First-principles data

[PET-OMAD-S (machine-learned potential)] trigonal B2NP in P3m1, No. 156: Hill shear modulus = 161.5 GPa, Hill Young's modulus E_H = 386.9 GPa, c11 = 378.6 GPa, c12 = 83.33 GPa, c13 = 108.9 GPa, c33 = 618.4 GPa
[PET-OMat-S (machine-learned potential)] tetragonal VTaC2 in P4/mmm, No. 123, on the lattice of TaNbC2: Hill shear modulus = 142.4 GPa, Hill Young's modulus E_H = 345.8 GPa, c11 = 403.4 GPa, c12 = 105.0 GPa, c13 = 104.6 GPa, c33 = 380.1 GPa